DFT results

According to DFT-r2SCAN, HfZrTi2Ta4Ge4 (Amm2) (remark: doubtful: the cell and its end members may not have kept one structure) has an E_mix (ref. HfTiTa2Ge2 and ZrTiTa2Ge2, both I4mm) of 0.241 meV/atom.